DFT results

compound & functional & remark & thermochemical threshold at 0 K [eV] \\
\hline
the gas-phase dissociative electron attachment e⁻ + Ti(NCO)(OMe)3 → Ti(OMe)3⁻ + NCO & ωB97M-V//ωB97X-D3(BJ) & not checked against measurements & 4.15 \\